Computed values

RPBE run on Ba2CaHf3O9 [No. 123] finished: calculated bandgap energy = 3.8 eV
DFT (PBE) run on ZrHfN2 [No. 59] finished: maximum distance from Zr to its first-shell neighbors = 2.311 Å
DFT (PBE) run on Hf3Zr3SiN7 [No. 107] finished: formation energy per atom = -1.4 eV atom⁻¹
DFT (PBE) run on GaAlP2 [No. 115] finished: ρ = 3.150 g cm⁻³, mean distance to the closest neighbouring atom = 2.383 Å, unit-cell edge length a = 3.898 Å, c-axis lattice parameter = 5.505 Å, ⟨d⟩ from the P site to its 4 NNs = 2.386 Å